Calculations on an O vacancy with added N near the interface of nitrided SiO2 on the polar faces of 4H-SiC (0.9 Å into the amorphous SiO2 from interface 1, the Si face, (0001), of 4H-SiC against nitrided SiO2) with r²SCAN (remark: one site in one model; one charge is only metastable; its rebonding leaves an atom further out short of a bond; the same calculation in HSE06 missed its lab check) yield a thermodynamic transition level ε(+1/0) relative to the 4H-SiC valence band maximum of -0.49 eV.
With HSE, we obtain for interstitial hydrogen near the 4H-SiC(0001)/Al2O3 interface (0.4 Å into the amorphous Al2O3 from interface 2, the C face, (000-1), of 4H-SiC against Al2O3, bonded to 1 C at charge +1, bonded to 1 C at charge -1) (remark: one site in one model; a metastable level; the H stays a proton, with its electrons on the stack's own atoms; this method missed its lab check) a thermodynamic transition level ε(+1/0) relative to the 4H-SiC valence band maximum of 2.43 eV, a thermodynamic charge-transition level ε(+1/0) below the conduction-band minimum of 4H-SiC of 0.71 eV, an E(+1/0) − EV, with EV of amorphous Al2O3 of 4.83 eV and a trap depth below the conduction band of amorphous Al2O3, +1/0 transition of 0.60 eV.